Calculated properties

Mg1 O7 Zn6 (Cm), +1% biaxial strain in the (001) plane
functional: RPBE
mean electron effective mass: 0.19 m_e

Cd3 Se2 Te2 Zn1 (Amm2)
functional: GLLB-SC
mean electron effective mass: 0.09 m_e

Na2GeO2 (C2/c)
functional: DFT-PBEsol
mean electron effective mass: 0.81 m_e

Be1 Mg1 S4 Zn2 (R3m), +2.4% uniaxial strain along [1-100], other dimensions held
functional: DFT-PBEsol
mean electron effective mass: 0.21 m_e

Br1 Hg2 I1 (I4mm), +3% biaxial strain in the (110) plane
functional: DFT (r2SCAN)
mean electron effective mass: 0.38 m_e

Mo3 S3 Te5 W1 (Pm), at 1 GPa
functional: rev-vdW-DF2
remark: doubtful
mean electron effective mass: 0.58 m_e

Ga1 In1 O3 (Cm), -1.5% biaxial strain in the (100) plane
functional: DFT-PBE
mean electron effective mass: 0.17 m_e

B1 N2 Sc1 (R3̄m)
functional: r²SCAN+D3(BJ)-ATM
mean electron effective mass: 0.43 m_e

Al1 Cu2 Ga1 O4 (Imm2)
functional: r²SCAN+D4
mean electron effective mass: 0.57 m_e

B1 O3 Sc1 (R3̄c), on the lattice of AlBO3
functional: BLYP
mean electron effective mass: 1.11 m_e

Al2 Ge1 O7 Si1 (Cm), +1% biaxial strain in the (001) plane, other dimensions held
functional: DFT-PBE
mean electron effective mass: 0.44 m_e

Ge2 Mg1 O7 Sr2 (P4̄2₁m), +0.5% uniaxial strain along [001]
functional: DFT-PBEsol
mean electron effective mass: 0.40 m_e

Rb2PbSnCl6 (P4/mmm)
functional: revPBE+D3(BJ)
mean electron effective mass: 0.23 m_e

MgCdZn2O4 (C2), C2 order
functional: DFT (r2SCAN)
mean electron effective mass: 0.24 m_e

Al1 Ga1 In2 O6 (R3), +2% uniaxial strain along [0001]
functional: mBJ
mean electron effective mass: 0.32 m_e

rhombohedral perovskite CsGeBr₃, +0.75% shear strain between [0001] and [11-20]
functional: r²SCAN+D3(BJ)
mean electron effective mass: 0.14 m_e